Calculated properties

With GGA-PBEsol, we obtain for a neutral vacant Ni site (12-fold site) in Ni5Si2 (Cccm) (simulation box of 28 atoms) (remark: doubtful: it relaxed to a cell whose proportions differ from the given one's by over 8%) a density of states within about 0.4 eV of the Fermi energy of 0.583 states/eV per atom. Calculations on S-site Cl in In2NbTa2S6 (C2) (1 out of 18) with HSE yield a density of states within about 0.4 eV of the Fermi energy of 0.168 states/eV per atom. With r²SCAN, we obtain for Sn2Ga3NiY3 (P31m) a density of states within about 0.4 eV of the Fermi energy of 0.440 states/eV per atom. Calculations on Fe-site Ge in L12-ordered PtFe3 (1 out of 24) with LDA (remark: doubtful: the cells may differ in a second way, such as a distortion that only some of them made, so their differences needn't come from the stated change) yield a density of states within about 0.4 eV of the Fermi energy of 1.172 states/eV per atom, a spin polarisation of the electronic states near the Fermi level of -40.00 %, a total spin magnetic moment of the cell of 62.72 μB and a largest local magnetic moment (spin contribution) of 2.599 μB. With r2SCAN-L, we obtain for a neutral vacant Nb site in ordered ZrTa0.5Nb0.5N2 (P3m1) (simulation box of 32 atoms) a density of states within about 0.4 eV of the Fermi energy of 0.342 states/eV per atom. Calculations on PdNiCo2 (Pmm2) with TPSS yield a density of states within about 0.4 eV of the Fermi energy of 1.090 states/eV per atom, a spin polarisation of the electronic states near the Fermi level of -71.54 %, a largest local magnetic moment (spin contribution) of 1.811 μB and an alloy formation enthalpy from the P-6m2 parent compounds CoNi and CoPd of 21.60 meV/atom. With vdW-DF-cx, we obtain for Ti-site Ta in Ti2CaO4 (Cmcm) (1 out of 12) a density of states within about 0.4 eV of the Fermi energy of 0.420 states/eV per atom. Calculations on Nb10Ti (C2/m) with GGA-PBEsol yield a density of states within about 0.4 eV of the Fermi energy of 1.442 states/eV per atom. With r2SCAN+SOC, we obtain for a neutral Pt-on-Y antisite defect in Pt2YSrP2 (P-3m1) (simulation box of 24 atoms) a density of states within about 0.4 eV of the Fermi energy of 0.377 states/eV per atom. Calculations on a neutral As-on-Sc antisite (next to 2 As, 1 S and 3 Te) in Sc8As3Te4S (R-3m) (32-atom cell) with optB88-vdW yield a density of states within about 0.4 eV of the Fermi energy of 0.465 states/eV per atom. With GGA-PBEsol, we obtain for B substituting for C (next to 3 Ta and 3 V) in TaNbVC2 (R3m) (1 in 14) a density of states within about 0.4 eV of the Fermi energy of 0.415 states/eV per atom. Calculations on SrRu2BGe2 (P4/mmm) with HSE yield a density of states within about 0.4 eV of the Fermi energy of 0.269 states/eV per atom. With r2SCAN+D3(BJ)-ATM, we obtain for In-site Zn (6-fold site) in In3S4 (I4_1/amd) (1 out of 12) a density of states within about 0.4 eV of the Fermi energy of 0.273 states/eV per atom. Calculations on In2RhIr (P4/mmm) with r2SCAN+SOC yield a density of states within about 0.4 eV of the Fermi energy of 0.408 states/eV per atom. With r2SCAN+rVV10, we obtain for N-site O (site 3 of 4) in W3Ta3C2N4 (P3m1) (1 out of 16) a density of states within about 0.4 eV of the Fermi energy of 0.227 states/eV per atom. With r²SCAN, we obtain for Mg-site Sn in Cu2MgSrSi2 (P-3m1) (1 out of 4) a density of states within about 0.4 eV of the Fermi energy of 0.395 states/eV per atom. With HSE, we obtain for Ga2Al2Pd2Sc3 (Pm) a density of states within about 0.4 eV of the Fermi energy of 0.445 states/eV per atom. Calculations on TiHf2N3 (P2_1/m) with rMS-RPBEl yield a density of states within about 0.4 eV of the Fermi energy of 0.343 states/eV per atom. Calculations on Li substituting for Cu in Pt3Cu2 (P-3m1) (1 in 14) with GGA-PBEsol yield a density of states within about 0.4 eV of the Fermi energy of 0.822 states/eV per atom. Calculations on a neutral Co interstitial in IrCoPbO6 (P312) (27-atom cell) with GGA-PBEsol yield a density of states within about 0.4 eV of the Fermi energy of 0.566 states/eV per atom, a spin polarisation of the electronic states near the Fermi level of -4.97 %, a total spin magnetic moment of the cell of 2.232 μB and a largest local magnetic moment (spin contribution) of 0.232 μB. Calculations on Zr7TiN8 (P4/mmm) with GGA-PBEsol yield a density of states within about 0.4 eV of the Fermi energy of 0.334 states/eV per atom. Calculations on B3N2As (P3m1) with GAM yield a density of states within about 0.4 eV of the Fermi energy of 0.076 states/eV per atom. Calculations on a neutral vacant S site (site 4 of 4) in MoNbZr2S8 (Imm2) (simulation box of 24 atoms) with rMS-RPBEl yield a density of states within about 0.4 eV of the Fermi energy of 0.401 states/eV per atom. Calculations on a neutral Ni vacancy in ScNi2Ga (Fm-3m) (32-atom cell) with r²SCAN yield a density of states within about 0.4 eV of the Fermi energy of 0.623 states/eV per atom.